First-principles data

| crystal | functional | remark | result |
|---|---|---|---|
| P-4m2 InGaAs2(100) [zincblende (110)] on F-43m CdSe(110) | r2SCAN+rVV10 | - | work of separation 1.17 J/m^2; shortest interfacial contact distance 2.49 angstrom; potential step due to the interface dipole -0.0348 eV |
| cation-ordered rock-salt Li3NbO4 (100)/cubic BaSnO3 (100) interface | r2SCAN+rVV10 | - | work of separation 1.94 J/m^2; shortest interfacial contact distance 2.02 angstrom; potential step due to the interface dipole -0.152 eV |
| B2 PrMg (100)/orthorhombic BiTi8O7 (010) interface | r2SCAN+rVV10 | - | work of separation 1.74 J/m^2; shortest interfacial contact distance 2.38 angstrom; contact potential -1.59 eV |
| Fm-3m TiN(100) on Imma Zn2SnO4(001) [spinel (100)] | r2SCAN+rVV10 | this method failed a lab check: work of separation | work of separation 2.61 J/m^2 |
| Fm-3m TiC(100) on P63/mmc Ru(10-10) | r2SCAN+rVV10 | - | work of separation 3.89 J/m^2; shortest interfacial contact distance 1.99 angstrom; contact potential -0.226 eV |
| Fm-3m KF(100) on R-3m B6O(10-11), fit 2 | r2SCAN+rVV10 | - | work of separation 1.07 J/m^2; shortest interfacial contact distance 1.43 angstrom; potential step due to the interface dipole -3.60 eV |
| cubic Bi4Si3O12 (110)/cubic In2O3 (110) interface | r2SCAN+rVV10 | - | work of separation 1.27 J/m^2; shortest interfacial contact distance 2.07 angstrom; potential step due to the interface dipole 0.882 eV |
| cubic NaCl (110)/cubic Li2AgSb (110) interface, coincidence cell 2 | r2SCAN+rVV10 | - | work of separation 0.383 J/m^2; shortest interfacial contact distance 2.26 angstrom; potential step due to the interface dipole -0.955 eV |